Calculated properties

According to DFT-r2SCAN, BaRh2Si2 (space group P21/c) (remark: metallic, and in good metals electrons carry most of the heat) has a Pugh's ratio B/G of 2.51, a vl of 5.11 km/s, a shear wave velocity of 2.61 km/s, a mean sound velocity vm of 2.92 km/s, a Debye temp. of 318 K and a minimum lattice thermal conductivity of 0.77 W/(m K).

According to r²SCAN+U, Fe₂HNaO₈P₂ (space group P1̄, triclinic) has a Pugh's ratio B/G of 2.71, a vl of 4.41 km/s, a shear wave velocity of 2.19 km/s, a mean sound velocity vm of 2.46 km/s, a Debye temp. of 310 K and a minimum lattice thermal conductivity of 0.88 W/(m K).

At the DFT-r2SCAN level, La₂MgO₂Se₂ (space group P4̄m2, tetragonal) shows a Pugh's ratio B/G of 1.82, a vl of 4.71 km/s, a shear wave velocity of 2.65 km/s, a mean sound velocity vm of 2.95 km/s, a Debye temp. of 314 K and a minimum lattice thermal conductivity of 0.71 W/(m K).

At the DFT-r2SCAN level, C₅Nb₅Ti (space group C2/m, monoclinic) (remark: metallic, and in good metals electrons carry most of the heat) shows a Pugh's ratio B/G of 1.58, a vl of 8.27 km/s, a shear wave velocity of 4.85 km/s, a mean sound velocity vm of 5.37 km/s, a Debye temp. of 700 K and a minimum lattice thermal conductivity of 1.9 W/(m K).